Computed values

* β-silicon nitride (P63/m), P dopant on a Si site neighboring a Ti dopant on a Si site: PBE0 (remark: some electrons of P_Si–Ti_Si(-3) may be the host's own; some electrons of P_Si–Ti_Si(-4) may be the host's own; P_Si–Ti_Si(-4) may not be converged) transition level (3-/4-) above Ev 5.99 eV
* Ag2SnGeS4 (Pmn21), interstitial H: r2SCAN with HSE06 band edges (remark: further charges may be stable) transition level (+/-) above Ev 1.27 eV, transition level (+/-) below Ec 0.92 eV